Calculated properties

Al2AsP in #59, (4+4) SL / PBE / mean distance from As to its 6 nearest neighbours: 2.649 Å